DFT results

[r2SCAN+rVV10] rhombohedral Bi2Te3, Br replacing Te, Wyckoff 3a site, 6-fold coordinated by Bi, mean neighbour distance 3.27 Å: net atomic charge of Br from Bader analysis, defect charge state +1 = -0.64 e